First-principles data

We ran HISS on Cl_O in low-density a-InGaZnO<sub>4</sub> (5.53 g/cm³) (nearest neighbors of the original O atom: Zn (2.07 Å), In (2.09 Å), In (2.15 Å), Zn (2.17 Å)) (remark: a learned potential made the glass; not checked against measurements; one site in one model; includes a lasting rearrangement of the glass) and found that its Fermi level, counted upwards from the conduction band minimum, at which the ion takes two electrons and parts into a neutral O vacancy and a distant ion (charge +1) is 0.07 eV.